Calculated properties

Ga vacancy near the interface of a HfO2 layer on a GaN(0001) substrate, 4.2 Å into GaN from interface 2, N-face GaN (000-1) / HfO2, 4-fold N coordination
functional: TASK
remark: one site in one model; the same calculation in HSE06 missed its lab check
effective electron correlation energy, U_eff, of the defect in charge state -1: 0.28 eV
effective electron correlation energy, U_eff, of the defect in charge state -2: 0.41 eV

a free-standing (001) film of 6 cation layers cut from monoclinic (P21/c) Hf0.5Zr0.5O2, Hf and Zr in alternate planes, 2×1 cell, bare, doped with 2 La for Hf and 1 O vacancy per 53 Å² cell, dopants in the middle layers
functional: r²SCAN+rVV10
remark: not checked against measurements
mean effective coordination number (ECoN) of La: 7.1
average bond length around lanthanum: 2.445 Å
mean Bader charge qB of lanthanum: 2.16 e
shortest La–La distance: 4.80 Å
minimum distance between La and the oxygen vacancy: 2.21 Å
average bond vector change in regions remote from the dopants: 0.11 Å

CoSi2 (Fm-3m), Fe migration by the interstitial mechanism
functional: RPBE on r²SCAN geometries
remark: not checked against measurements
3D migration barrier: 2.72 eV
highest saddle-point energy along the Fe diffusion path relative to bulk Fe: 2.13 eV

Cl-adsorbed diamond(100) (θ = 19.8 Cl/nm², clean starting surface: 2×1, symmetric dimers), reaction Cl(g) → Cl(surface), simulation cell with a 1.01 nm² cross-section parallel to the surface
functional: RPBE//r²SCAN+rVV10
remark: r2SCAN+rVV10 missed its lab check on metals; a rebuilt layer, which a real surface needn't reach; r2SCAN+rVV10's magnetism here may be an artefact
mean reaction energy between zero coverage and this coverage: -1.53 eV

MgO (magnesium oxide) (Fm-3m), (N_O–N_O) defect complex, charge -1, spin 1/2, about D2h symmetry
functional: DFT-HSE06
total net spin on magnesium atoms: 0.05 electrons
total net spin on nitrogen atoms: 0.89 electrons
total net spin on oxygen atoms: 0.06 electrons

H-terminated Si0.5Ge0.5(100)-(2×1) (one H per dimer atom), band of the rock of CH3 bonded to N (mixed with the rock of CH3 bonded to C; the lower in wavenumber of 2 such; 6 modes per cell) at the reacting site after the step Si-H* + Hf(NEtMe)4 → Si-Hf(NEtMe)3* + HNEtMe, cell covering 1.2 square nanometres
functional: rev-vdW-DF2
remark: one random arrangement of the alloy; the product may have lower forms
harmonic freq. (intensity-weighted avg.): 1077 cm-1

Pca2₁ Hf0.5Zr0.5O2 with Y on 6.25% and Ta on 6.25% of the cation sites, film orientation (001), biaxial strain 0%, one Hf14Zr14Y2Ta2O64 SQS, switching path: uniform, via tetragonal
functional: r²SCAN+rVV10
mean distance moved by the anions relative to the cations: 0.566 Å
effective charge per anion over the polarisation reversal path: -1.96 e

α-Al2O3 (R-3c), Mo_Al defect, charge +2, spin 1/2, about C1 symmetry, nucleus: Mo with 6 O at 1.81 to 2.02 Å, part of the defect and with the most spin
functional: PBEsol on HSE06 geometries
remark: not checked against measurements
⁹⁵Mo nuclear quadrupole coupling constant: -6.57 MHz